Ta2NbN3 (Imm2) (Imm2 order with 42% unlike pairs) was studied in r2SCAN (remark: doubtful: it includes the strain energy of another functional's geometry), where its energy difference ΔE with respect to the Imm2 arrangement having 50% dissimilar-atom pairs equals -1.658 meV per atom.